* a-InGaZnO4 at a low density of 4.75 g/cm³, Zn atom (bonded to 4 O; 3.73 Å from the defect) at an O vacancy holding one H (charge +1; as H on metal; the missing O was bonded to 1 In, 1 Ga and 1 Zn; nearest metals Zn at 1.8 Å, Ga at 2.2 Å, In at 2.2 Å, Ga at 3.2 Å and Zn at 3.7 Å): HSE06 on r2SCAN geometries (remark: such values missed their lab check; a learned potential made the glass) QCC C_Q for Zn-67 -18.5 MHz
* decomposition of adsorbed C2H5 to adsorbed C2H4 and adsorbed H on aluminum-terminated RuAl(100) with 9.3 preadsorbed aluminum atoms per square nanometer, 1.07 nm² cell: RPBE//rev-vdW-DF2 transition-state energy relative to the adsorbed reactant 1.67 eV, reverse reaction barrier with respect to separately adsorbed products 0.97 eV, change in transition-state energy from the clean surface, with both energies relative to the gas 0.58 eV
* clean W(110), reaction Mo(PhEt)2 → C16H19Mo* + H* (by C-H scission; Mo(PhEt)2 = bis(ethylbenzene)molybdenum) at a full inhibitor layer of bis(dimethylamino)dimethylsilane (bound by SiMe2(NMe2)2 → SiC4H12N* + C2H6N*; 1.3 per nm²), 1.48 nm² cell: r2SCAN+rVV10 (remark: the inhibitors move aside, over an unknown barrier) r‡(C–H) for the reacting atoms 1.50 angstrom, r‡(H–W) for the reacting atoms 2.27 angstrom, r‡(C–W) for the reacting atoms 2.48 angstrom
* the gas-phase dissociative electron attachment e⁻ + SnMe2(vinyl) → SnMe(vinyl) + CH3⁻: PBE0-D3(BJ)//ωB97X-D3(BJ) (remark: not checked against measurements) 0 K thermochemical threshold energy 1.70 eV
* pair of neutral Se and Hf atoms in vacuum, lowest electronic state found, head-on collision, by centre-of-mass energy: scalar-relativistic ωB97M-V (remark: not checked against measurements; lacks spin-orbit coupling, which matters here) distance of closest approach at 1 eV 1.787 angstrom, distance of closest approach at 3 eV 1.734 angstrom, distance of closest approach at 10 eV 1.610 angstrom, distance of closest approach at 30 eV 1.420 angstrom, distance of closest approach at 100 eV 1.146 angstrom, distance of closest approach at 300 eV 0.904 angstrom
* Re(NH2) + O⁻ channel of DEA to gaseous ReO(NH2): B2GP-PLYP-D3(BJ)//ωB97X-D3(BJ) (remark: not checked against measurements) 0 K thermochemical threshold energy 5.59 eV
* gaseous CdCl2⁺, doublet, cation of: cadmium dichloride: ωB97X-D3(BJ) harmonic frequency 1 of 4 (lowest to highest) 55 cm^-1, harmonic frequency 2 of 4 (lowest to highest) 61 cm^-1, harmonic frequency 3 of 4 (lowest to highest) 213 cm^-1, harmonic frequency 4 of 4 (lowest to highest) 431 cm^-1
* Os4Al13 in C2/m, r2SCAN structure, axes b < c < a: HSE06 + Boltzmann transport with a constant mean free path (remark: the same calculation in r2SCAN missed its lab check; so anisotropic that a polycrystal's value can lie far from the mean) apparent carrier concentration from the magnitude of the mean Hall coefficient at 295 K 0.741 ×10²² cm⁻³, μ_H(295 K) per nm of mean free path 3.24 cm²/Vs
* cobalt disilicide in Fm-3m, aluminum diffusion by exchange with a vacancy, on Si's site, paired with a vacancy of Si, rich limits set by the pure elements or spontaneous vacancies, ignoring other compounds: DFT (r2SCAN) (remark: this method missed its lab check; a structure wasn't relaxed in its final electronic state; a saddle isn't fully relaxed; an upper bound; diffusion in real samples may be far faster) Co-rich activation energy for diffusion via equilibrium vacancies 3.40 eV, Si-rich activation energy for diffusion via equilibrium vacancies 4.02 eV
* h-BN in P63/mmc, interstitial H next to interstitial H, at the measured lattice, charge +1, spin 1/2, about Cs symmetry, nucleus: B with 3 N at 1.43 to 1.46 Å, 2.95 Å from the atom with the most spin, mean of 2 alike: PBEsol on HSE06 geometries (remark: this charge is never the stable one) isotropic ¹¹B hyperfine coupling constant -3.08 MHz, dipolar hyperfine coupling T of ¹¹B (A∥ = a_iso + 2T) -0.98 MHz, ¹¹B quadrupolar coupling constant C_Q 3.41 MHz, Voronoi atomic spin population ρ 0.013 electrons
* Si0.5Ge0.5(100)-(2×1), with one H on each dimer atom, etch step (*Ge)(*GeH)(*Si)SiH + H2O2(g) → (*Ge)(*GeH)SiH(OH) + *Si(OH) (H2O2 breaking the Si-Si back bond), at the Si that starts bonded to H at 1.49, Si at 2.36, Ge at 2.40 and Ge at 2.45 Å, whose 2.36 Å bond breaks, 1.22 nm² cell: r2SCAN+rVV10 (remark: its k-points omit Γ, so the gap may be too wide; one random arrangement of the alloy) highest occupied level of the slab relative to the vacuum level before reaction -5.06 eV, LUMO level of the slab before the etch step (E_vac = 0) -3.38 eV, vacuum-referenced energy of the slab's highest occupied state after reaction and desorption of any volatile product -4.82 eV, E_LUMO of the reacted slab (E_vac = 0, any gas product removed) -3.05 eV
* dissociation of adsorbed NH3 into adsorbed NH2 and H on C2H5-precovered Ru(10-15) (5.9 C2H5 per nm²), 1.35 nm² cell: r2SCAN+rVV10//rev-vdW-DF2 (remark: the same calculation in rev-vdW-DF2 missed its lab check on clean surfaces' barriers; the layer has a lower arrangement that the search missed; the layer rearranges into a higher form than its reference, and a lower one may exist; the search may have missed a lower arrangement of the layer; any barrier to entering the layer is left out) E_TS relative to the gas-phase reactant -0.02 eV
* pair of neutral Mn and Fe atoms in vacuum, lowest electronic state found: scalar-relativistic r2SCAN highest occupied molecular orbital energy at a separation of 1.1 Å -3.64 eV, highest occupied molecular orbital energy at a separation of 1.2 Å -3.70 eV, highest occupied molecular orbital energy at a separation of 1.3 Å -3.74 eV, highest occupied molecular orbital energy at a separation of 1.4 Å -2.64 eV, highest occupied molecular orbital energy at a separation of 1.5 Å -3.03 eV, highest occupied molecular orbital energy at a separation of 1.6 Å -3.23 eV
* Ti in place of one Si atom 0.5 Å below the Si/Ti-terminated C54-TiSi2(131) surface, axes a < b < c: BEEF-vdW on rescaled rev-vdW-DF2 geometries (remark: the same calculation in rev-vdW-DF2 missed its lab check on pure metals) reaction energy ΔE for host + Ti(s) → Ti-substituted host + Si(s) -0.10 eV, segregation energy relative to the equivalent site 4.6 Å below the surface (negative if this site is favored) -0.95 eV
* pseudomorphic V on Pd(111), 2 monolayers: r2SCAN+rVV10 (remark: the slab's magnetism may be an artefact) E_vac − E_F 3.98 eV, shortest distance between the first layer and substrate Pd atoms 2.61 angstrom, first-layer Bader charge per atom 0.48 e, magnitude of the Hirshfeld spin population N↑ − N↓ per atom in the top layer 1.60 μ_B, top-layer d-band centroid relative to the Fermi energy 0.67 eV
* surface reaction Si3H8* → SiH3SiHSiH3* + H* on the Ni-terminated δ-Ni2Si(100) surface (axes b < a < c): rev-vdW-DF2 (remark: the barrier may be too low, as DFT didn't follow the whole path; it probably has a faster way to split) Si-H bond length in the transition state (breaking bond) 2.59 angstrom, imaginary frequency of the transition state (magnitude, rigid slab) 331 cm^-1, Bader charge on the adsorbate in the transition state (net) -0.06 e, zero-point energy correction to the forward activation energy -0.06 eV
* anatase titanium dioxide, N_O: DD-RSH-CAM (remark: this method missed its lab check) E(-/2+) - E_VBM 2.68 eV, E_CBM - E(-/2+) 1.98 eV
* gaseous GaEt3, name: triethylgallium (TEGa): ωB97M-V without VV10//ωB97X-D3(BJ) (remark: not checked against measurements) mean electronic polarisability at zero frequency 15.6 Å³
* wurtzite Al0.67Sc0.33N with Y on 8.33% of the cation sites, (0001) film at -2% biaxial strain, one quasi-random Al28Sc16Y4N48 cell, lowest unconstrained path found for polarization reversal in 48 formula units: HSE06 on r2SCAN+rVV10 geometries calculated band-gap energy (at the transition state) 4.07 eV
* amorphous indium gallium zinc oxide with an atomic ratio of In:Ga:Zn = 2:1:2, O atom (bonded to 2 Ga and 1 Zn at 1.79 to 1.98 Å), defect-free, quenched sample 3: r2SCAN with semicore states (remark: such values missed their lab check; a learned potential made the glass) C_Q(¹⁷O) 2.75 MHz
* cobalt aluminide in Pm-3m, anti-phase boundary on the (112) plane, with a shift of 1/2[11-1], after sliding sideways from the ideal structure: DFT (r2SCAN) (remark: rough) normal displacement across the fault (positive for expansion) 0.25 angstrom
* gaseous MoF3⁺, triplet, cation of: molybdenum trifluoride: ωB97X-D3(BJ) shortest Mo–F bond length (central atom to ligand) 1.762 angstrom, longest Mo(center)–F(ligand) distance 1.783 angstrom, narrowest F–Mo–F angle 106 °, widest angle at molybdenum between two Mo–F bonds 127 °
* C14 Mg2Sr in P63/mmc, r2SCAN structure: r2SCAN + spin-orbit coupling Sharvin conductance per unit area through the (0001) plane 0.326 ×10¹⁵ S/m², Sharvin conductance per unit area through the (10-10) plane 0.360 ×10¹⁵ S/m², Sharvin conductance per unit area through the (11-20) plane 0.376 ×10¹⁵ S/m², Sharvin conductance per unit area through the (10-11) plane 0.372 ×10¹⁵ S/m²
* gas-phase reaction Hf(MeCp)2(CH3)2 + cyclo[CH2SiH2CH2SiH2] → Hf(CH2SiH2CH2SiH2CH3)(MeCp)2(CH3), second reactant: a molecular model of a carbosilane ring of two Si; surface modeled: a low-k organosilicate: PBE0-D3(BJ)//ωB97X-D3(BJ) (remark: not checked against measurements; another of the model's groups binds in the highest saddle, which may lie too low) Δ‡H at 298 K (singlet PES, referenced to separated reactants) 143.5 kJ/mol
* Hf0.5Zr0.5O2:Sc (Pca2₁, 6.25% cation-site substitution, 1.56% of O sites vacant for charge balance), clamped to the polar phase's (111) plane at -3% biaxial strain, in its own lowest orientation, one quasi-random Hf15Zr15Sc2O63 cell: r2SCAN+rVV10 CN_eff(O) 3.4, mean bond distance of O to its bonded neighbours 2.113 angstrom
* the gas-phase dissociation SO2Br → SOBr + O: ωB97M-V//ωB97X-D3(BJ) (remark: not checked against measurements) energy required to break the bond at T = 0 K 3.69 eV
* amorphous indium gallium zinc oxide with an atomic ratio of In:Ga:Zn = 3:1:1, O atom (bonded to 3 In and 1 Zn; 2.95 Å from the defect) at an O vacancy holding one H (charge +1; as H on metal; the missing O was bonded to 2 In and 1 Zn; nearest metals In at 1.9 Å, In at 2.2 Å, Zn at 3.0 Å, Ga at 3.2 Å and In at 3.7 Å): LAK on r2SCAN geometries (remark: such values missed their lab check; a learned potential made the glass; includes a lasting rearrangement of the glass) C_Q(¹⁷O) 1.26 MHz
* gaseous InBr2, name: indium dibromide: ωB97X-D3(BJ) E_ZPE 0.035 eV
* chlorine adatom on free-standing single-layer 1T-SnS2: r2SCAN+rVV10 + spin-orbit coupling (remark: such values missed their lab check) E(-/+) - E_VBM 1.32 eV, E_CBM - E(-/+) 0.64 eV, (+1/-1) charge transition level relative to the vacuum level -5.79 eV
* wurtzite Al0.75Sc0.25N containing 16.7 at.% yttrium relative to total cations, (0001) film at -2% biaxial strain, one quasi-random Al28Sc12Y8N48 cell: DFT (r2SCAN) (remark: not checked against measurements) static k value perpendicular to the c-axis at fixed strain 10.19, static k value along c at fixed strain 13.16
* the gas-phase dissociation AlMe2Cl⁻ → AlMe2 + Cl⁻: ωB97M-V//ωB97X-D3(BJ) (remark: not checked against measurements) dissociation energy D_0 1.99 eV
* single Mo adatom on Ta(110) with 0.25 ML Sn substituted into the top layer: RPBE (remark: the same calculation in r2SCAN+rVV10 missed its lab check on metal adatoms; the added element's arrangement is assumed) energy change on adsorbing an isolated atom on the surface (negative if bound) -4.024 eV